SrCa2Pd2Pt7 (space group R-3m) by DFT (r2SCAN) → distance between nearest platinum atoms 2.67 angstrom, Pd–Pt nearest-neighbor distance 2.71 angstrom, Ca–Pt nearest-neighbor distance 3.08 angstrom, Sr–Pd nearest-neighbor distance 3.12 angstrom
K2CdBr4 (space group P2_1) by r²SCAN with spin–orbit coupling → spin-orbit-induced spin splitting in the valence band 6 meV, spin-splitting parameter α of the valence band 0.09 eV Å, conduction band spin-splitting energy 0.00 meV
TlMnInF6 (space group P-31c) by hybrid DFT (HSE06) → largest unsigned sphere-projected magnetic moment among manganese sites 4.29 Bohr magnetons
In5Bi2 (space group C2/m) by r²SCAN+rVV10 → DOS at EF 0.49 per eV per atom